## MgAg2 [Cmcm]
r2SCAN meta-GGA results
avg. Bader vol. (Mg): 6.3 Å³
avg. Bader vol. (Ag): 23.4 Å³

## CrUS4 [P2/m]
r²SCAN+rVV10 results
DOS-weighted average of E − E_VBM over occupied S 3p states: -2.48 eV

## Yb2CuOsO6 [C2/m]
r²SCAN+U results
distance between the nearest osmium and oxygen atoms: 1.95 Å
distance between the nearest copper and oxygen atoms: 1.98 Å
distance between the nearest ytterbium and oxygen atoms: 2.19 Å

## KCrOsO6 [P312]
r2SCAN meta-GGA results
net magnetization: 0.00 μB per atom

## Tl2Ba4O6(CO3) [Cm]
r2SCAN meta-GGA results
enthalpy of formation: -2.12 eV/atom

## Ba3CeTh2As6 [C2/m]
r²SCAN+rVV10 results
avg. Bader vol. (Ba): 28.4 Å³
avg. Bader vol. (Ce): 21.3 Å³
avg. Bader vol. (Th): 23.9 Å³
avg. Bader vol. (As): 37.0 Å³

## Rb4Zr6BCl18 [C2/m]
r²SCAN+rVV10 results
VBM offset between the two spin channels: 0.10 eV
onset of opposite-spin states above the bottom of the conduction band: 1.07 eV

## La3Pt2Ga4 [C2/m]
r2SCAN meta-GGA results
avg. Bader vol. (La): 21.7 Å³
avg. Bader vol. (Pt): 27.8 Å³
avg. Bader vol. (Ga): 20.8 Å³